Compound  Case  Functional  Remark  Result
C₃≡Si• centre near the nitrided SiO₂/4H-SiC interfaces on the polar faces  0.7 Å into the 4H-SiC from interface 1, the Si face, (0001), of 4H-SiC against nitrided SiO2, total charge 0, reaction: Si• + H2O → Si-OH + H  HSE06 hybrid DFT  one path at one site in one model; the bonds that change differ from those named; not checked against measurements  energy of the initial state relative to the neutral dangling bond alone and H2O in the gas -0.02 eV; energy of the transition state relative to the neutral dangling bond alone and H2O in the gas 0.97 eV; energy of the final state relative to the neutral dangling bond alone and H2O in the gas 0.14 eV
Si3≡Si• dangling bond near the HfSiO₄/Si(001) interface  0.6 Å into the Si from interface 1, the upper (001) face of Si against HfSiO4, total charge 0, reaction: Si• + H2O → Si-OH + H  HISS  one path at one site in one model; the released atom ends up bonded, not free; an end point may not be fully relaxed; the path dips below its start; the reactants have a lower arrangement; not checked against measurements  energy of the initial state relative to the neutral dangling bond alone and H2O in the gas -0.01 eV
Si dangling bond with two Ge back bonds and one Si back bond near the interface between a HfO₂/SiO₂ stack and Si₀.₇₅Ge₀.₂₅(001) strained to the Si lattice constant  0.6 Å into the Si0.75Ge0.25 from interface 4, the lower (001) face of Si0.75Ge0.25 against SiO2, total charge 0, reaction: Si• + H2O → Si-OH + H  LC-ωPBE  one path at one site in one model; the released atom ends up bonded, not free; may include a change elsewhere in the stack; not checked against measurements  energy of the initial state relative to the neutral dangling bond alone and H2O in the gas 0.16 eV; energy of the transition state relative to the neutral dangling bond alone and H2O in the gas 1.47 eV; energy of the final state relative to the neutral dangling bond alone and H2O in the gas -0.01 eV
near-interface Ge dangling-bond defect backed by one Ge and two O in GeO₂ on Ge(001) (model 2)  1.1 Å into the amorphous GeO2 from interface 1, total charge 0, reaction: Ge• + H2O → Ge-OH + H  HISS  one path at one site in one model; the released atom ends up bonded, not free; an end point may not be fully relaxed; may include a change elsewhere in the stack; the path dips below its start; not checked against measurements  energy of the initial state relative to the neutral dangling bond alone and H2O in the gas 0.06 eV